First-principles data

At the PBEsol level, the Ba2Mg3Pt2 (110) surface (C2/m, no. 12) (4.0 Å film) shows a work function of 2.24 eV.
According to BEEF-vdW, a (100) film of SrPt2ZnGe (about 9 Å thick (on the ordered crystal's own axes), with Pd for the outermost Pt) has a work function of 3.88 eV.
At the LDA level, the Au3AgSn3 (10-11) surface (R-3, no. 148) (12.9 Å film) shows a work function of 4.50 eV.
According to vdW-DF3-opt2, a sheet of HfSbTe4 (C2/m) (2 layers) has a work function of 5.44 eV.
According to HSE12s, the ordered Ba0.8Sr0.2Zn (110) surface (P4/mmm, no. 123) (11.2 Å film) has a work function of 2.54 eV.
According to HSEsol, the (100) surface of Fe2Pt3 (Fdd2) (6.9 Å film) has a work function of 5.14 eV.
According to PBEsol, the Pt4Zn3Ga (100) surface (I4/mmm, no. 139) (4.0 Å film) has a work function of 4.92 eV.
At the r2SCAN level, the (100) surface of V5Mo2 (C2/m) (13.4 Å film) shows a work function of 3.85 eV.